Q: What does DFT-LDA give for orthorhombic ordered Hf$_{0.5}$Zr$_{0.5}$Se$_2$ [Pmmn, #59] (remark: doubtful: the gap is so narrow that the bands may be crossed or inverted)?
A: The calculated smallest valence-to-conduction band gap at the same k-point is 0.102 eV.

Task: estimate the r2SCAN+D4 result for tetragonal Bi$_2$OSBr$_2$ [P$\bar{4}$m2, #115].
Answer: lowest optical-branch frequency at the BZ center (negative for an imaginary mode) -96.35 cm-1

Task: estimate the r2SCAN meta-GGA result for CoAs [P63/mmc].
Answer: N(E) within ~0.2 eV of E$_F$ 0.596 states/eV per atom and avg. Fermi velocity v$_F$ 5.076 10⁵ m/s

Q: What does PET-OMat-S (machine-learned potential) give for RuCu4 [R-3m]?
A: The bulk modulus B is 164 GPa.

Task: estimate the BLYP+D4 result for cubic LaAlO3 [Pm-3m] (+0.75% biaxial strain in the (001) plane) (remark: without LO-TO splitting).
Answer: ω$_{max}$(Γ) 669 cm-1

Q: What does r2SCAN meta-GGA give for monoclinic ZnCd$_3$S$_3$Se [Pm, #6] (+2.25% uniaxial strain along [010], other dimensions held)?
A: The mean nearest-neighbor separation is 2.472 angstrom, the d$_{min}$(Cd–first shell) is 2.551 angstrom and the longest Cd–X distance (X = first-shell neighbor) is 2.682 angstrom.

Task: estimate the PET-MAD-S 1.6 (machine-learned potential) result for monoclinic V$_2$H (divanadium hydride) [C2/m, #12] (+1.5% biaxial strain in the (001) plane).
Answer: strain energy per atom 2.806 meV per atom and average in-plane stress (tensile positive) 3.142 GPa

Task: estimate the GGA-PBEsol result for monoclinic AlGa$_2$Sb$_3$ [Pm, #6] (-1% uniaxial strain along [001]).
Answer: strain energy per atom 0.968 meV per atom and uniaxial normal stress (compression negative) -0.977 GPa